Calculated properties

Cu on Ga's site in wurtzite GaN [P63mc] (charge -1, spin 1/2, about Cs symmetry, nucleus: Ga with 4 N at 1.92 to 1.96 Å, 3.17 Å from the atom with the most spin, mean of 3 alike) was studied in HSE06, where its ⁶⁹Ga quadrupole coupling constant equals -10.8 MHz, its asymmetry parameter of the electric-field-gradient (EFG) tensor equals 0.18, its ∫(ρ↑ − ρ↓) dV over the atom's Voronoi cell equals 0.004 electrons, its PAW-sphere s spin population of the atom equals 0.001 electrons, its p-orbital spin population in the atom's PAW sphere equals 0.002 electrons and its d-orbital spin population in the atom's PAW sphere equals 0.001 electrons.